Within MACE-MPA-0 (machine-learned potential), MgCdSn2O4 in Amm2 (remark: doubtful: it relaxed to a cell whose proportions differ from the given one's by over 8%) is found to have a formation energy of -1.52 eV atom⁻¹.